First-principles data

Within r2SCAN, AuInS [P2$_1$/c] is found to have an rms displacement u$_{rms}$ of Au along [100] at T = 298 K of 0.089 angstrom, a square root of the b-axis mean-square displacement of Au at 298 K of 0.094 angstrom, an rms displacement of Au along c at 298 K of 0.130 angstrom, an rms displacement u$_{rms}$ of In along [100] at T = 298 K of 0.092 angstrom, a square root of the b-axis mean-square displacement of In at 298 K of 0.097 angstrom and an rms displacement of In along c at 298 K of 0.128 angstrom.